First-principles data

crystal, symmetry, theory, calculated band gap [eV]
Li2ZnGeSe2S2, C2, HSE06 hybrid DFT, 3.34